DFT results

Q: What does HSE12 give for a (110)-oriented surface of BaAgInP₂ (space group C2/m, #12) (8.1 Å film)?
A: The theoretical band gap is 1.6 eV.

Task: estimate the vdW-DF-cx result for Pb substituting for Ag in AgNCO (space group P21/m) (1 in 8) (remark: doubtful: it includes the strain energy of another functional's geometry).
Answer: substitution energy 0.3 eV

Task: estimate the HISS result for a (010)-oriented surface of Cd₄HgS₄Se (space group Imm2, #44) (4.2 Å film).
Answer: conduction band minimum below the vacuum level 3.6 eV

Q: What does DFT-PBEsol give for MnFe₆Al₅ (space group Cmmm, #65)?
A: The polycrystalline longitudinal sound velocity is 7.420 km/s, the transverse wave speed c_T in a polycrystalline solid is 4.302 km/s and the Debye temperature Θ_D from the average sound velocity is 633.7 K.

Q: What does DFT-PBEsol give for a (112̄0)-oriented surface of IrF₃ (space group R3̄c, #167) (12.4 Å film)?
A: The theoretical band gap is 0.3 eV.

Task: estimate the DFT-r2SCAN result for GaAlTe3 (space group Cc).
Answer: theoretical band gap 1.0 eV

Task: estimate the DFT-PBEsol result for a film with its surfaces parallel to the (101) planes of PdAuAl₄ (about 14 Å thick ({111} on the underlying cubic axes), with In for the outermost Al).
Answer: E_vac − E_F 3.9 eV

Q: What does DFT-PBEsol give for C substituting for N (next to 2 Ga and 2 In) in InGa4N5 (space group Imm2) (1 in 15)?
A: The substitution energy is 3.3 eV.

Task: estimate the r2SCAN+SOC result for a neutral missing Ga atom (VGa) (site 1 of 3) in Ga₃BN₃P (space group P3m1, #156) (32-atom cell) (remark: doubtful: the moment doesn't fit the electron count, so bands are partly filled on this k-mesh).
Answer: total magnetic moment per cell 1.999 Bohr magnetons, largest atomic spin magnetic moment 0.471 Bohr magnetons and magnitude of the largest atomic orbital magnetic moment 0.000 Bohr magnetons

Task: estimate the TM result for LaAu4AgGa2 (space group R-3m).
Answer: mean density of states in a window of roughly ±0.4 eV centred on E_F 0.371 states/eV per atom

Q: What does BEEF-vdW give for Hf3TiPt6Ni6 (space group Fmm2) (remark: doubtful: it includes the strain energy of another functional's geometry)?
A: The enthalpy of mixing ΔH_mix from the Pmmm end members Ti₂Pt₃Ni₃ and Hf₂Pt₃Ni₃ is 5.353 meV atom⁻¹.

Q: What does SevenNet-0 (machine-learned potential) give for Bi replacing Y (BiY) (next to 2 As and 4 Se) in Y₄AsSe₃ (space group I4/mmm, #139) (1 in 16)?
A: The substitution energy is 3.5 eV.

Task: estimate the OFR2 result for a neutral Ga vacancy in SrMg2AuGa (space group I4mm) (25-atom cell, from the pure elements) (remark: doubtful: it includes the strain energy of another functional's geometry).
Answer: formation energy E_f 1.0 eV

Task: estimate the DFT-r2SCAN result for a neutral missing Mg atom (VMg) in Sr₂MgCu₃As₄ (space group P4̄m2, #115) (40-atom cell).
Answer: mean outward displacement of first-shell atoms from the defect site -0.039 Å and maximum host-atom displacement 0.204 Å

Task: estimate the HSE06+D3(BJ) result for 2H-NbS₂.
Answer: mean density of states in a window of roughly ±0.4 eV centred on E_F 0.597 states/eV per atom

Task: estimate the DFT-HSE06 result for a (010)-oriented surface of W₇Ag (space group Cmmm, #65) (8.9 Å film).
Answer: theoretical band gap 0.0 eV

Task: estimate the DFT-PBEsol result for a neutral missing In atom (VIn) (next to 4 Te) in AgIn₂Te₃I (space group P1, #1) (28-atom cell).
Answer: mean outward displacement of first-shell atoms from the defect site -0.553 Å and maximum host-atom displacement 0.902 Å

Q: What does DFT-PBEsol give for Nb₂WRuO₈ (space group Cmmm, #65)?
A: The cell volume per atom is 11 Å³ per atom.

Task: estimate the DFT-PBEsol result for RhGe4 (space group P3121).
Answer: mean density of states in a window of roughly ±0.4 eV centred on E_F 0.277 states/eV per atom

Task: estimate the r2SCAN+SOC result for Cd replacing Zn (CdZn) (11-fold site) in Ir₂AuZn₄ (space group Cmmm, #65) (1 in 16).
Answer: mean density of states in a window of roughly ±0.4 eV centred on E_F 0.309 states/eV per atom

Q: What does r2SCAN+SOC give for a neutral Se vacancy (site 2 of 2) in Pb6S2Se3Te (space group P-3m1) (36-atom cell, from the pure elements) (remark: doubtful: it includes the strain energy of another functional's geometry)?
A: The formation energy E_f is 2.3 eV.

Q: What does rev-vdW-DF2 give for Hf4SnC2Bi (space group P-6m2) (remark: doubtful)?
A: The mean density of states in a window of roughly ±0.4 eV centred on E_F is 0.398 states/eV per atom.

Q: What does HISS+SOC give for a (112̄0)-oriented surface of SrCuP (space group P6̄m2, #187) (10.1 Å film)?
A: The theoretical minimum direct band gap is 0.991 eV.

Q: What does DFT-PBEsol give for BaSr₂Sc₂O₆ (space group I4/mmm, #139)?
A: The C13 is 68.08 GPa, the C33 is 181.6 GPa, the C44 is 48.21 GPa, the ν_VRH is 0.311, the polycrystalline longitudinal sound velocity is 5.917 km/s and the transverse wave speed c_T in a polycrystalline solid is 3.098 km/s.